Calculated properties

According to DFT (r2SCAN), orthorhombic La2Pd5Ga3 in Ibam has a mean net atomic charge of La from Bader analysis of 1.61 e, a mean net atomic charge of Pd from Bader analysis of -0.78 e and a mean net atomic charge of Ga from Bader analysis of 0.22 e. At the DFT (r2SCAN) level, hexagonal Mg6HgPb2 in P-62m shows a mean net atomic charge of Mg from Bader analysis of 1.45 e, a mean net atomic charge of Hg from Bader analysis of -3.63 e and a mean net atomic charge of Pb from Bader analysis of -2.54 e. At the DFT (r2SCAN) level, tetragonal Ca4SbAsO in I4mm shows a mean net atomic charge of Ca from Bader analysis of 1.43 e, a mean net atomic charge of Sb from Bader analysis of -2.10 e, a mean net atomic charge of As from Bader analysis of -2.10 e and a mean net atomic charge of O from Bader analysis of -1.54 e. According to r2SCAN+rVV10, MgGaBi in Pnma has a mean net atomic charge of Mg from Bader analysis of 1.51 e, a mean net atomic charge of Ga from Bader analysis of -0.07 e and a mean net atomic charge of Bi from Bader analysis of -1.43 e. According to DFT (r2SCAN), tetragonal Zr3Au2 in P4/mmm has a mean net atomic charge of Zr from Bader analysis of 0.99 e and a mean net atomic charge of Au from Bader analysis of -1.48 e. At the DFT (r2SCAN) level, monoclinic NaCaGeO3(OH) in P2_1 shows a mean net atomic charge of Na from Bader analysis of 0.88 e, a mean net atomic charge of Ca from Bader analysis of 1.63 e, a mean net atomic charge of Ge from Bader analysis of 2.41 e, a mean net atomic charge of O from Bader analysis of -1.39 e and a mean net atomic charge of H from Bader analysis of 0.62 e. According to DFT (r2SCAN), tetragonal ScV2Pt9 in P4/mmm has a mean net atomic charge of Sc from Bader analysis of 1.72 e, a mean net atomic charge of V from Bader analysis of 1.42 e and a mean net atomic charge of Pt from Bader analysis of -0.51 e. At the r2SCAN+U level, monoclinic Li3Ni2OsO6 in C2/m shows a mean net atomic charge of Li from Bader analysis of 0.91 e, a mean net atomic charge of Ni from Bader analysis of 1.29 e, a mean net atomic charge of Os from Bader analysis of 2.28 e and a mean net atomic charge of O from Bader analysis of -1.26 e. According to DFT (r2SCAN), tetragonal Sc4MgAu5 in P4/mmm has a mean net atomic charge of Sc from Bader analysis of 1.66 e, a mean net atomic charge of Mg from Bader analysis of 1.59 e and a mean net atomic charge of Au from Bader analysis of -1.65 e. At the DFT (r2SCAN) level, rhombohedral Sc2NTe in R-3m shows a mean net atomic charge of Sc from Bader analysis of 1.63 e, a mean net atomic charge of N from Bader analysis of -2.04 e and a mean net atomic charge of Te from Bader analysis of -1.22 e. According to DFT (r2SCAN), monoclinic V2O3(SeO4)2 in C2/c has a mean net atomic charge of V from Bader analysis of 2.33 e, a mean net atomic charge of Se from Bader analysis of 3.01 e and a mean net atomic charge of O from Bader analysis of -0.97 e. According to r2SCAN+rVV10, monoclinic Tl5Br2F3 in C2/m has a mean net atomic charge of Tl from Bader analysis of 0.75 e, a mean net atomic charge of Br from Bader analysis of -0.67 e and a mean net atomic charge of F from Bader analysis of -0.80 e. At the DFT (r2SCAN) level, monoclinic K2UO2F4 in C2/m shows a mean net atomic charge of K from Bader analysis of 0.91 e, a mean net atomic charge of U from Bader analysis of 3.14 e, a mean net atomic charge of O from Bader analysis of -0.97 e and a mean net atomic charge of F from Bader analysis of -0.75 e. At the DFT (r2SCAN) level, triclinic GaPOSe3 in P1 shows a mean net atomic charge of Ga from Bader analysis of 1.28 e, a mean net atomic charge of P from Bader analysis of 1.45 e, a mean net atomic charge of O from Bader analysis of -1.46 e and a mean net atomic charge of Se from Bader analysis of -0.42 e. At the DFT (r2SCAN) level, orthorhombic Y12Pd5In in Immm shows a mean net atomic charge of Y from Bader analysis of 1.16 e, a mean net atomic charge of Pd from Bader analysis of -2.27 e and a mean net atomic charge of In from Bader analysis of -2.57 e. According to DFT (r2SCAN), tetragonal Zr4Fe3Ru in P4/mmm has a mean net atomic charge of Zr from Bader analysis of 1.31 e, a mean net atomic charge of Fe from Bader analysis of -1.23 e and a mean net atomic charge of Ru from Bader analysis of -1.58 e. At the DFT (r2SCAN) level, orthorhombic Sc6Rh2Zn in Immm shows a mean net atomic charge of Sc from Bader analysis of 1.18 e, a mean net atomic charge of Rh from Bader analysis of -2.45 e and a mean net atomic charge of Zn from Bader analysis of -2.20 e. At the DFT (r2SCAN) level, tetragonal ordered CoGa0.2Al0.8 in P4/mmm shows a mean net atomic charge of Co from Bader analysis of -1.67 e, a mean net atomic charge of Ga from Bader analysis of 0.26 e and a mean net atomic charge of Al from Bader analysis of 2.02 e. At the DFT (r2SCAN) level, orthorhombic ScPt2Zn in Pmmn shows a mean net atomic charge of Sc from Bader analysis of 1.68 e, a mean net atomic charge of Pt from Bader analysis of -1.05 e and a mean net atomic charge of Zn from Bader analysis of 0.43 e. At the r2SCAN+rVV10 level, monoclinic LiPbAcTe3 in P2_1/m shows a mean net atomic charge of Li from Bader analysis of 0.87 e, a mean net atomic charge of Pb from Bader analysis of 0.80 e, a mean net atomic charge of Ac from Bader analysis of 1.90 e and a mean net atomic charge of Te from Bader analysis of -1.19 e. At the DFT (r2SCAN) level, trigonal TiWP2 in P-3m1 shows a mean net atomic charge of Ti from Bader analysis of 1.41 e, a mean net atomic charge of W from Bader analysis of 1.04 e and a mean net atomic charge of P from Bader analysis of -1.22 e. According to DFT (r2SCAN), Au5Sn in P-1 has a mean net atomic charge of Au from Bader analysis of -0.17 e and a mean net atomic charge of Sn from Bader analysis of 0.86 e. According to DFT (r2SCAN), orthorhombic La4IrSn3 in Pmm2 has a mean net atomic charge of La from Bader analysis of 1.32 e, a mean net atomic charge of Ir from Bader analysis of -1.80 e and a mean net atomic charge of Sn from Bader analysis of -1.16 e. According to DFT (r2SCAN), Fe5AlSi4 in P4/mmm has a mean net atomic charge of Fe from Bader analysis of -0.84 e, a mean net atomic charge of Al from Bader analysis of 2.09 e and a mean net atomic charge of Si from Bader analysis of 0.53 e.